Simulation summary

*AlH(CH3)2Cl + *TiCl3 → *Ti(CH3)Cl3 + *AlH(CH3)Cl on Al-terminated Al3Ti(110)
functional: RPBE//rev-vdW-DF2
remark: a lower path, on which other bonds change too, may exist
barrier height from the separately adsorbed reactants: 0.97 eV

Co(tmeda)Cl2(ads) + Al(ads) → Co(tmeda)Cl(ads) + AlCl(ads) on Co(0001), tmeda: tetramethylethylenediamine
functional: RPBE//rev-vdW-DF2
remark: a bond is so stretched that an adsorbate may be little more than its pieces; only an estimate, as no saddle converged
barrier height from the separately adsorbed reactants: 0.04 eV

reaction hfac* + HI* → Hhfac* + I* on Cu(111), Hhfac: hexafluoroacetylacetone (enol), hfac: hexafluoroacetylacetonate
functional: rev-vdW-DF2
remark: this method missed its lab check; the path may rise further; only an estimate, as no saddle converged
barrier height from the separately adsorbed reactants: 0.15 eV

reaction of adsorbed MoF5 with adsorbed SiH3 to adsorbed MoF4 and adsorbed SiH3F on Mo/Si-terminated tetragonal MoSi2(110)
functional: r2SCAN+rVV10//rev-vdW-DF2
remark: the same calculation in rev-vdW-DF2 missed its lab check; a lower path, on which other bonds change too, may exist
barrier height from the separately adsorbed reactants: 0.77 eV

reaction Ti(N(CH3)2)2Cl2* + Si* → Ti(N(CH3)2)2Cl* + SiCl* on Si/Ti-terminated C54-TiSi2(131) (axes a < b < c)
functional: rev-vdW-DF2
remark: this method missed its lab check; the saddle has no imaginary mode on a rigid slab; the barrier may be too low, as DFT didn't follow the whole path
barrier height from the separately adsorbed reactants: 1.31 eV

the reaction Al(CH3)3I* + Cu* → Al(CH3)2I* + Cu(CH3)* on Al/Cu-terminated η2-CuAl(001) (axes b < c < a)
functional: optB88-vdW//rev-vdW-DF2
remark: the same calculation in rev-vdW-DF2 missed its lab check; the barrier may be too low, as DFT didn't follow the whole path
barrier height from the separately adsorbed reactants: 0.49 eV

surface reaction N2H4(ads) + Br(ads) → NH2NH(ads) + HBr(ads) on Mo(321) bearing 6.3 preadsorbed Br per nm², 1.11 nm² surface supercell
functional: rev-vdW-DF2
remark: this method missed its lab check on clean surfaces' barriers; the layer rearranges into a higher form than its reference, and a lower one may exist
barrier height from the separately adsorbed reactants: 1.80 eV
reverse E_a relative to isolated adsorbed products: 0.60 eV

surface step CoCl2* + H* → CoCl* + HCl* on the Al/Co-terminated CoAl(110) surface at a preadsorbed H coverage of 6.6 nm⁻², 0.91 nm² surface supercell
functional: rev-vdW-DF2
remark: this method missed its lab check on clean surfaces' barriers; only an estimate, as no saddle converged
barrier height from the separately adsorbed reactants: 1.30 eV
reverse E_a relative to isolated adsorbed products: 0.15 eV
transition-state destabilization relative to the clean surface, both energies referenced to the gas (positive = less stable): -0.39 eV

reaction of adsorbed Ta(CH3)2(NH2)Cl2 with adsorbed H to form adsorbed Ta(CH3)(NH2)Cl2 and CH4 on the N-terminated (10-11) surface of ε-TaN
functional: RPBE//rev-vdW-DF2
remark: a bond is so stretched that an adsorbate may be little more than its pieces; the barrier may be far too high, as the path may not begin at the reactant's lowest pose
barrier height from the separately adsorbed reactants: 1.28 eV

reaction Ir(acac)(CO)2* + O* → Ir(acac)(CO)* + CO2* on Ir(100), acac: acetylacetonate
functional: rev-vdW-DF2
remark: this method missed its lab check; only an estimate, as no saddle converged
barrier height from the separately adsorbed reactants: 1.15 eV

cyclo[C(CHCH3)CH(O)CHCHCH]* + O* → cyclo[C(CHCH2)CH(O)CHCHCH]* + OH* on Rh(100)
functional: r2SCAN+rVV10//rev-vdW-DF2
remark: the same calculation in rev-vdW-DF2 missed its lab check
barrier height from the separately adsorbed reactants: 1.07 eV

reaction Ti(N(CH3)2)2Cl2* + SiH3* → Ti(N(CH3)2)2Cl* + SiH3Cl* on Si/Ti-terminated Ti5Si3(0001)
functional: rev-vdW-DF2
remark: this method missed its lab check; the program warned about an electronic state; the barrier may be too low, as DFT didn't follow the whole path; the barrier may be far too high, as the path may not begin at the reactant's lowest pose
barrier height from the separately adsorbed reactants: 0.92 eV

Ni(tmeda)Cl2(ads) + Si(ads) → Ni(tmeda)Cl(ads) + SiCl(ads) on Ni(111), tmeda: tetramethylethylenediamine
functional: optB88-vdW//rev-vdW-DF2
remark: the same calculation in rev-vdW-DF2 missed its lab check; the path may rise further; only an estimate, as no saddle converged; the top lies below the separated reactants or products
barrier height from the separately adsorbed reactants: -0.09 eV

reaction Hf(MeCp)2N* + H* → Hf(MeCp)N* + MeCpH* on Hf/N-terminated HfN(100), MeCpH: 1-methylcyclopentadiene
functional: r2SCAN+rVV10//rev-vdW-DF2
remark: the same calculation in rev-vdW-DF2 missed its lab check; an adsorbate's ring lies on the surface, and has nearly left its metal; the saddle is only one stage's, and another may be higher; the barrier may be far too high, as the path may not begin at the reactant's lowest pose; DFT didn't follow the whole path
barrier height from the separately adsorbed reactants: 2.02 eV

reaction SiH4* + Cl* → SiH3* + HCl* on Si-terminated TaSi2(10-12) precovered with 9.2 Cl per nm², 1.53 nm² surface supercell
functional: rev-vdW-DF2
remark: this method missed its lab check on clean surfaces' barriers; the surface itself rearranges; an adsorbed state may be short-lived; the layer rearranges into a higher form than its reference, and a lower one may exist; the layer has a lower arrangement that the search missed; the barrier may be too high, as the path starts above the reactants' lowest state; may include a further rebuilding of the surface; the layer is metastable; only an estimate, as no saddle converged
barrier height from the separately adsorbed reactants: 3.61 eV

reaction Ru(CH2CHCHCH2)(PhEt)* + O* → Ru(CH2CHCHCH2)* + cyclo[C(CH2CH3)(O)CHCHCHCHCH]* on Ru(0001) precovered with 7.5 O per nm², 1.59 nm² cell, PhEt: ethylbenzene
functional: rev-vdW-DF2
remark: this method missed its lab check on clean surfaces' barriers; an adsorbate's ring lies on the surface, and has nearly left its metal; an adsorbed state may be short-lived; the barrier may be far too high, as the path may not begin at the reactant's lowest pose; the barrier may be too low, as DFT didn't follow the whole path; DFT didn't follow the whole path
barrier height from the separately adsorbed reactants: 1.56 eV

the reaction NH3* + O* → NH2* + OH* on Al-terminated D023-ZrAl3(110)
functional: r2SCAN+rVV10//rev-vdW-DF2
remark: the same calculation in rev-vdW-DF2 missed its lab check; the barrier may be too low, as DFT didn't follow the whole path
barrier height from the separately adsorbed reactants: 0.87 eV

H2* + Cl* → HCl* + H* step on the Si-terminated (110) facet of Mo5Si3
functional: rev-vdW-DF2
remark: this method missed its lab check
barrier height from the separately adsorbed reactants: 1.37 eV

reaction RhF6* + H* → RhF5* + HF* on Si-terminated MnP-type RhSi(011) (axes b < a < c) precovered with 12.6 H per nm², 1.58 nm² surface supercell
functional: optB88-vdW//rev-vdW-DF2
remark: the same calculation in rev-vdW-DF2 missed its lab check on clean surfaces' barriers; it may split as it lands; the layer rearranges into a higher form than its reference, and a lower one may exist; only an estimate, as no saddle converged
barrier height from the separately adsorbed reactants: 1.39 eV

reaction Zr(CH3)2Cp2* + H* → Zr(CH3)Cp2* + CH4* on Si-terminated ZrSi2(021) (axes c < a < b)
functional: rev-vdW-DF2
remark: this method missed its lab check
barrier height from the separately adsorbed reactants: 1.27 eV

the reaction ScCp3* + H* → ScCp2* + CpH* on Sc/Si-terminated ScSi(010) (axes c < a < b)
functional: r2SCAN+rVV10//rev-vdW-DF2
remark: the same calculation in rev-vdW-DF2 missed its lab check; an adsorbate's ring lies on the surface, and has nearly left its metal; the barrier may be far too high, as the path may not begin at the reactant's lowest pose; only an estimate, as no saddle converged
barrier height from the separately adsorbed reactants: 1.01 eV

*AlCl3 + *NiCl2 → *AlCl4 + *NiCl on Al-terminated Ni2Al3(10-11)
functional: optB88-vdW//rev-vdW-DF2
remark: the same calculation in rev-vdW-DF2 missed its lab check
barrier height from the separately adsorbed reactants: 1.11 eV

conversion of NH2* and O* to NH* and OH* on the Si-terminated (210) facet of HfSi (unit cell with b < c < a)
functional: optB88-vdW//rev-vdW-DF2
remark: the same calculation in rev-vdW-DF2 missed its lab check
barrier height from the separately adsorbed reactants: 1.37 eV

CH3C(CH)(CH3)NH2 + O → CH3C(C)(CH3)NH2 + OH reaction with all species adsorbed on W(110)
functional: RPBE//rev-vdW-DF2
barrier height from the separately adsorbed reactants: 1.36 eV